Simulation summary

Compound  Space group  Case  Method  Result
Mn3Co4Al  I4/mmm  neutral Co-on-Al antisite defect (Co_Al), 32-site supercell  DFT (PBEsol)  electronic DOS in a window of about ±0.4 eV centered on the Fermi energy 0.803 states/eV per atom; spin polarization near the Fermi level 48.86 %; net spin magnetic moment per cell 52.31 μB; maximum atom-resolved spin moment 2.801 μB
La3Ti4O12  Amm2  neutral La vacancy (V_La) (site 1 of 3), 38-atom cell, chemical potentials of the pure elements  r2SCAN+D3(BJ)  defect formation enthalpy ΔHf 8.0 eV
Y2Al3Si2 (0 0 1) surface  C2/m  slab thickness = 12.9 Å  DFT (PBEsol)  electronic DOS in a window of about ±0.2 eV centered on the Fermi energy 0.420 states/eV per atom
InGaAl3P5  Cm  neutral Ga-on-Al antisite (site 1 of 3), 30-atom cell, from the pure elements  DFT (r2SCAN)  defect formation enthalpy ΔHf 0.5 eV
YWN3 (0 0 1) surface  C2/c  slab thickness = 11.6 Å  hybrid DFT (HSE06)  IP 6.2 eV
Co2CuAl2  I4/mmm  -  DFT (r2SCAN)  electronic DOS in a window of about ±0.2 eV centered on the Fermi energy 0.692 states/eV per atom; spin polarization near the Fermi level -60.36 %; maximum atom-resolved spin moment 1.490 μB
Sr9LaPd4In2  P1  close pair  vdW-DF-cx  electronic DOS in a window of about ±0.4 eV centered on the Fermi energy 0.633 states/eV per atom
VCo3Si5  I-4m2  Pt at the Co position (Pt_Co) (next to 8 Si), site fraction 1/12  DFT (PBEsol)  electronic DOS in a window of about ±0.4 eV centered on the Fermi energy 0.326 states/eV per atom
In2GaAlTe4  C2  -  PET-OMat-S (machine-learned potential)  formation energy from the elements -0.3 eV per atom
Sc5GeSe5 (1 0 0) surface  C2/m  slab thickness = 11.4 Å  DFT (r2SCAN)  surface energy per unit area 1.3 J/m2
Mg3Zn5S7Se  P3m1  Cd substituting for Zn (site 5 of 5), 1 in 15  DFT (PBEsol)  ΔE_sub 0.4 eV
Ir2RhAl4  P2/m  -  BEEF-vdW  average volume per atom 15 A^3/atom